Calculated properties

Calculations on a (112)-oriented surface of tetragonal SrAcAlTiO6 (P42/mmc, #131) with r2SCAN yield a surface energy γ of 1.64 J/m^2.
With r2SCAN, we obtain for orthorhombic MnSi2 (Fddd, #70) a volume per atom of 11.6 Å³/atom.
Calculations on monoclinic RbSiF5 (Cm, #8) with r²SCAN+rVV10 yield a computed energy band gap of 6.48 eV.
Calculations on monoclinic GeSi4H2Br (C2/m, #12) with r²SCAN+rVV10 yield a volume per atom of 20.4 Å³/atom.
With r2SCAN, we obtain for the (110) surface of Al23VTe12S24 (P1) (remark: perhaps lowered by a distortion) a surface energy γ of 0.63 J/m^2.
With r2SCAN, we obtain for the (102) surface of anatase HfO2 (I41/amd) a surface energy γ of 1.36 J/m^2.
With r2SCAN, we obtain for cubic Cs2InCrF6 (Fm-3m, #225) a K_0 of 41 GPa.
With HSE06, we obtain for trigonal RbTh2Sb3 (P-3m1, #164) a computed minimum direct band gap of 1.05 eV and a computed band gap with SOC of 0.42 eV.
Calculations on triclinic Ca4AlSi3 (P-1, #2) with r2SCAN yield an average vacancy-set energy of 1.61 eV.
With r2SCAN, we obtain for a dilute O dopant in monoclinic Tb5ZrN6 (C2/m, #12) an E_sol(O_N) of -6.79 eV, a ΔH_sol(O on N site) at saturation of 0.15 eV and a volume change per O atom substituting for N of -2.0 Å³.
Calculations on a (301)-oriented surface of orthorhombic Cd6GeTe8 (Imm2, #44) with r²SCAN+rVV10 yield a surface energy γ of 0.29 J/m^2.
With HSE06, we obtain for monoclinic AgTaO3 (C2/m, #12) a computed energy band gap of 3.43 eV.
Calculations on rhombohedral LaBiMgTiO6 (R3, #146) with r2SCAN yield a volume per atom of 12.5 Å³/atom.
With r2SCAN, we obtain for a (10-11)-oriented surface of hexagonal MgPt2Si (P63/mmc, #194) an electron work function of 4.11 eV.
With the study of adsorption in HSE06 (starting from r²SCAN+rVV10's structures), we obtain for a (100)-oriented surface of monoclinic CoRh2S4 (C2/m, #12) a H adsorption energy (HSE06) of -1.01 eV, a S adsorption energy (HSE06) of -0.73 eV and a HSE06 adsorption energy of H relative to that of S of -0.28 eV.
Calculations on Zr4Ru7Si2Sb2 (Cmm2) with PBEsol yield a shear modulus μ of 88 GPa and a modulus of elasticity of 231 GPa.
With r2SCAN, we obtain for tetragonal SrAl2ThO6 (I-42m, #121) a volume per atom of 10.7 Å³/atom.
Calculations on Ca7Bi2TeI6 (P-31m) with HSE06 yield a computed minimum direct band gap of 2.29 eV, a computed band gap with SOC of 1.65 eV, a volumetric mass density of 4.26 g cm⁻³ and an energy relative to competing phases of 7 meV atom⁻¹.
Calculations on a (103)-oriented surface of tetragonal Ni3Zn2Si (P4/mmm, #123) (spin polarisation off) with r2SCAN yield an electron work function of 4.91 eV.
With the study of a defect (r²SCAN, against HSE06's band edges), we obtain for Cu(i) in cubic CaY2O4 (Fd-3m, #227) a defect formation energy at mid-gap under the most favorable growth conditions of 2.56 eV and an E_f(Cu_i) at E_F = E_VBM + E_g/2 with μ_Cu at its elemental value of 2.56 eV.
Calculations on tetragonal KBaZrSbO6 (P4/nmm, #129) (elements: metals) with r2SCAN yield a minimum anti-site pair energy of 0.14 eV.
With r2SCAN, we obtain for tetragonal CaZn(CO3)2 (P-4n2, #118) a net magnetization of 0.00 μB per atom.
Calculations on a (10-14)-oriented surface of rhombohedral BiAu3O6 (R3m, #160) with r2SCAN (remark: may be polar) yield a surface energy γ of 0.48 J/m^2.
Calculations on CsTi4O8 (C2/m) with r2SCAN yield a volumetric mass density of 3.82 g cm⁻³, an energy relative to competing phases of -8 meV atom⁻¹, a cohesive energy of 6.42 eV atom⁻¹ and an electronic DOS g(E_F) of 0.33 per eV per atom.